Q: What does LAK on r2SCAN geometries give for an O atom (bonded to 2 In and 1 Ga; 3.71 Å from the defect) at interstitial H (charge -1; as a hydroxyl; nearest metals In at 2.5 Å, In at 2.7 Å, Zn at 2.7 Å, In at 2.7 Å and In at 2.9 Å) in low-density a-InGaZnO4 model with ρ = 5.53 g·cm⁻³ (remark: such values missed their lab check; a learned potential made the glass; metals trap two of the electrons, and in HSE06 such forms are almost never as stable as charge +1; includes a lasting rearrangement of the glass)?
A: The ¹⁷O quadrupole coupling constant (C_Q) is 5.35 MHz.